Simulation summary

In4 S3 Te1 [Pm] by AM05 (remark: doubtful: it includes the strain energy of another functional's geometry) -> mixing enthalpy with respect to Pnnm InS and Pnnm InTe 24.91 meV/atom